Computed values

Calculations on Cs₂GeF₆ [Fm3̄m] with HSE06 yield a theoretical band gap of 8.75 eV.
Calculations on HgSiO₂ [Fd3̄m] with HSE06 yield a theoretical band gap of 1.60 eV.
With r2SCAN, we obtain for NaHF(BF4) [P-1] a theoretical band gap of 8.86 eV.
Calculations on N2S4O4 [P1] with HSE06 yield a theoretical band gap of 2.30 eV.
With r²SCAN+U, we obtain for WF₃ [R3̄c] a theoretical band gap of 3.70 eV.
Calculations on TaNb₂C₃ [P6₃/mmc] with r2SCAN yield a theoretical band gap of 0.00 eV.
Calculations on Bi₂SeS₂ [R3̄m] with HSE06 yield a theoretical band gap of 1.35 eV.
Calculations on V₃P₃N₈ [R3̄m] (no spin) with PBE yield a theoretical band gap of 0.00 eV.
With DD-r²SCANH, we obtain for Mg₂Al₂Si₂O₉ [P3̄c1] a theoretical band gap of 9.48 eV.
With r²SCAN+rVV10, we obtain for K₃OsN₃ [C2/c] a theoretical band gap of 2.74 eV.
With r2SCAN, we obtain for Lu₁₃Ni₂Al₄ [Immm] (no spin) a theoretical band gap of 0.00 eV.
With HSE06, we obtain for LiFe5O8 [R3m] a theoretical band gap of 2.31 eV. When Li0.5Fe2.5O4 (alloy, spinel) is measured, the optical gap is 2.4 eV (absorption edge, (111) epitaxial film on Al2O3 (0001)).
With HSE06+D3, we obtain for GeSbH₄Cl₃ [P1] a theoretical band gap of 3.12 eV.
Calculations on defect chalcopyrite HgAl₂S₄ with HSE06 yield a theoretical band gap of 3.13 eV.
With HSE06, we obtain for Y2BrCl2 [C2/m] a theoretical band gap of 1.22 eV.
With HSE06, we obtain for orthorhombic Cu₂GeSe₃ a theoretical band gap of 0.11 eV. Experimentally, it has a band gap of 0.8 eV (thermal gap).